Calculated properties

formula; space group; case; functional; remark; result
isolated neutral He–Y atom pair; -; spin treatment: unrestricted, state: lowest found; scalar-relativistic MP2; unlike r2SCAN's; "net number of unpaired spins (0.125 Å apart) 3; net number of unpaired spins (0.2 Å apart) 3; net number of unpaired spins (0.25 Å apart) 3; net number of unpaired spins (0.7 Å apart) 1; net number of unpaired spins (0.8 Å apart) 1; net number of unpaired spins (0.9 Å apart) 1"
dissociation of adsorbed CH3C(C)CHC(CH3)CHO into adsorbed CH3C(C)CHC(CH3)CO and H on Ru(0001); -; -; harmonic transition-state theory on r²SCAN+rVV10//rev-vdW-DF2; the same calculation in rev-vdW-DF2 missed its lab check on barriers; "log10 of the forward rate constant in s⁻¹ (200 °C) 13.0; log10 of the forward rate constant in s⁻¹ (300 °C) 13.0; log10 of the forward rate constant in s⁻¹ (400 °C) 13.0; log10 of the backward rate constant in s⁻¹ (300 °C, per site at unit coverages) 5.5"
a-Si3N4; -; reaction Si-N + H2S → Si-SH + H-N of one molecule with one Si-N bond, at a typical 1.74 Å bond making Si–N–Si angles of 109° and 130°, target Si bonded to 4 N, leaving N to 3 Si; r²SCAN on r²SCAN+rVV10 geometries; "not checked against measurements; a learned potential made the glass; other bonds change too"; energy of the molecule beside the bond before it reacts (relative to the free gas and the empty glass) 4.08 eV
amorphous AlOF; -; reaction Al(Me2amd)3* → Al vacancy + Al(Me2amd)3(g) (Me2amd = N,N'-dimethylacetamidinate) at a top Al atom (originally bonded to 4 F and 2 O), on a reconstructed surface, cell area 1.39 nm²; RPBE//r²SCAN+rVV10; "not checked against measurements; a state may be metastable; one site of one small amorphous model"; desorption energy of the etch product 0.17 eV
Si vacancy on the Si/Zr-terminated (001) surface of C49 ZrSi2; -; bulk-terminated surface; r²SCAN; "not checked against measurements; a lower path may exist; this ideal face wouldn't be stable in equilibrium"; "Vineyard attempt frequency (across [100]) 33 THz; magnitude of the saddle's imaginary frequency (across [100]) 2.6 THz"
Ti at the Σ11 (113) symmetric tilt boundary about [1-10] in fcc Cu; -; on Cu sites, solute coverage 3.14 atoms/nm²; PBEsol + Landauer transport; "the same calculation in r2SCAN missed its lab check on pure metals' clean boundaries; may not be converged"; "specific resistance added to the clean boundary's 0.611 fΩ m²; specific resistance 0.676 fΩ m²; mean electron reflection probability 43.4 %; Landauer conductance per area 0.6423 ×10¹⁵ S/m²"
the gas-phase ligand exchange SiF4 + Zn(C2H5)2 → SiF3CH2CH3 + Zn(C2H5)F; -; -; ωB97M-V//ωB97X-D3(BJ); not checked against measurements; "reaction enthalpy at 298 K 9.2 kJ/mol; Gibbs energy of reaction at 100 °C and 1 bar 3.8 kJ/mol; Gibbs energy of reaction at 200 °C and 1 bar 2.1 kJ/mol; Gibbs energy of reaction at 300 °C and 1 bar 0.3 kJ/mol; Gibbs energy of reaction at 400 °C and 1 bar -1.5 kJ/mol"
gas-phase bond fission of MoCl(CO)2 yielding Mo(CO)2 + Cl; -; -; r²SCAN-D4//ωB97X-D3(BJ); "not checked against measurements; a ground state's spin is unsure"; bond dissociation energy at 0 K 4.32 eV
pair of bare Mo(110) and, as its reference, amorphous Al2O3 with 7.2 OH/nm²; -; initial uptake of GaCl3 with no inhibitor, precursor supplied at 10 Pa; transition-state theory on rev-vdW-DF2//r²SCAN+rVV10 (no better than guessing on published processes); "this method missed its lab check on sticking probabilities; first steps on ideal surfaces, not a film's selectivity; one patch of a glass that a learned potential made; the limits are for a further step that takes 1 s or no time; the slab has a lower form; this approach missed its lab check on selectivity; uptake on Al2O3 may be too high; uptake on Mo(110) may be too high"; "lower limit of log10 of the uptake rate on Mo(110) over that on Al2O3 (350 °C) 0.0; upper limit of log10 of the uptake rate on Mo(110) over that on Al2O3 (350 °C) 1.3"
rutile SnO2; P42/mnm; Sb on Sn's site, charge +1, no free-carrier scattering, 1e20 defects/cm³; PBEsol (partly with r²SCAN force constants) + T-matrix and Boltzmann transport; the same calculation in r2SCAN missed its lab check on dopants that give free carriers; "mean phonon-defect scattering rate from the mass change alone (1.5 THz) 0.00071 ns⁻¹; mean phonon-defect scattering rate from the mass change alone (2 THz) 0.0029 ns⁻¹; mean phonon-defect scattering rate from the mass change alone (3 THz) 0.042 ns⁻¹; mean phonon-defect scattering rate from the mass change alone (4 THz) 0.064 ns⁻¹; mean phonon-defect scattering rate from the mass change alone (6 THz) 0.048 ns⁻¹; mean phonon-defect scattering rate from the mass change alone (8 THz) 0.086 ns⁻¹"
Pb3Zr5Te; #193; geometry optimized at the r²SCAN level; PBEsol; -; "ballistic conductance per area (across the (0001) plane) 0.234 ×10¹⁵ S/m²; ballistic conductance per area (across the (10-10) plane) 0.158 ×10¹⁵ S/m²; ballistic conductance per area (across the (11-20) plane) 0.159 ×10¹⁵ S/m²; ballistic conductance per area (across the (10-11) plane) 0.212 ×10¹⁵ S/m²"
Ti; #194; copper on a titanium site at an I2-type (0001) stacking fault; r²SCAN; this method probably overstates the magnetism; magnetic moment of Cu (on the site nearest the fault plane) 0.00 μB